First-principles data

[r2SCAN meta-GGA] ordered CuGa₀.₅Al₀.₅SeS (C2, #5): calculated smallest direct band-gap energy Eg,dir = 1.34 eV
[HSE06 hybrid DFT] wolframite-type manganese molybdate: calculated smallest direct band-gap energy Eg,dir = 2.94 eV, calculated electronic band gap Eg with SOC included = 2.81 eV, mass per unit volume = 5.19 g/cm³, energy relative to competing phases = 28 meV per atom; vs experiment: MnMoO4 (monoclinic, C2/m): density = 4.05 g/cm³ (298 K)
[HSE06 hybrid DFT] ordered Ba₀.₅Sr₀.₅O₂ (C2/m, #12): calculated smallest direct band-gap energy Eg,dir = 4.35 eV
[HSE06 hybrid DFT] ZnInGaTe4 (I-4): calculated smallest direct band-gap energy Eg,dir = 1.80 eV, mass per unit volume = 5.54 g/cm³, energy relative to competing phases = 3 meV per atom
[HSE06 hybrid DFT] AgCd2InSe4 (I-42m): calculated smallest direct band-gap energy Eg,dir = 1.19 eV, calculated electronic band gap Eg with SOC included = 1.11 eV
[HSE06 hybrid DFT] Sr4RuO6 (R-3c): calculated smallest direct band-gap energy Eg,dir = 1.94 eV, calculated electronic band gap Eg with SOC included = 1.86 eV
[HSE06 hybrid DFT] Zn₂CdO₃ (Cc, #9): calculated smallest direct band-gap energy Eg,dir = 1.72 eV
[HSE06 hybrid DFT] Cd4Al6O12S (I-43m): calculated smallest direct band-gap energy Eg,dir = 4.41 eV, calculated electronic band gap Eg with SOC included = 4.35 eV
[HSE06 hybrid DFT] Mg2CdO3 (P-3m1): calculated smallest direct band-gap energy Eg,dir = 3.83 eV, calculated electronic band gap Eg with SOC included = 3.65 eV
[r2SCANh] AlSiP₃ (Pnma, #62): calculated smallest direct band-gap energy Eg,dir = 1.98 eV, mass per unit volume = 2.78 g/cm³, energy relative to competing phases = 13 meV per atom
[r2SCANh] BaTe₂O₆ (Cmcm, #63): calculated smallest direct band-gap energy Eg,dir = 3.94 eV, calculated electronic band gap Eg with SOC included = 3.35 eV, mass per unit volume = 6.17 g/cm³, energy relative to competing phases = -21 meV per atom
[HSE06 hybrid DFT] MnMgAg₂O₄ (P2/c, #13): calculated smallest direct band-gap energy Eg,dir = 2.61 eV
[HSE06 hybrid DFT] cubic aluminum fluoride: calculated smallest direct band-gap energy Eg,dir = 10.95 eV; vs experiment: AlF3 (R-3c): band gap = 11.0 eV (approximate value)
[HSE06 hybrid DFT] YPb₂SbO₆ (C2/c, #15): calculated smallest direct band-gap energy Eg,dir = 3.95 eV, calculated electronic band gap Eg with SOC included = 3.69 eV
[HSEsol] GaHg₂AgSe₂S₂ (Cm, #8): calculated smallest direct band-gap energy Eg,dir = 0.55 eV, mass per unit volume = 6.78 g/cm³, energy relative to competing phases = 92 meV per atom
[HSE06 hybrid DFT] SrGe(PO4)2 (C2/m): calculated smallest direct band-gap energy Eg,dir = 6.59 eV, calculated electronic band gap Eg with SOC included = 6.43 eV